With harmonic transition-state theory on r2SCAN+rVV10//rev-vdW-DF2, we obtain for the reaction Rh(acac)(cod)* → Rh(CH3C(O)CHC(CH2)O)(cod)* + H* on Rh(111) precovered with 5.1 H per nm² (1.57 nm² cell, acac: acetylacetonate, cod: 1,5-cyclooctadiene) (remark: the same calculation in rev-vdW-DF2 missed its lab check on clean surfaces' barriers; any barrier to entering the layer is left out; the slab's lower magnetic state isn't used; may be too fast, as any rise to the separated fragments isn't counted) a log10 of the reaction probability per collision from the gas (300 °C, if the layer doesn't block it) of 0.0.
Calculations on Au 2-mer on clean Si(100) reconstructed p(2×2) with buckled dimers (lowest total energy among the structures sampled, no cluster-surface reaction) with rev-vdW-DF2 (remark: the same calculation in r2SCAN+rVV10 missed its lab check; may include a change of the surface itself; a much lower form may have been missed) yield a binding energy per atom against isolated adatoms (positive if bound) of 0.05 eV, an energy to detach one atom as an isolated adatom of 0.10 eV, an energy per atom relative to the bulk metal of -0.02 eV and a binding energy per atom against free atoms (positive if bound) of 3.39 eV.